Simulation summary

Calculations on gaseous CBr2I2 (name: dibromodiiodomethane) with G0W0@ωB97X-D3(BJ)//ωB97X-D3(BJ) yield a binding energy of occupied level 7 counted down from the HOMO, degenerate levels counted once of 11.6 eV, a binding energy of occupied level 8 counted down from the HOMO, degenerate levels counted once of 14.4 eV, a binding energy of occupied level 9 counted down from the HOMO, degenerate levels counted once of 14.8 eV and a binding energy of occupied level 10 counted down from the HOMO, degenerate levels counted once of 18.8 eV.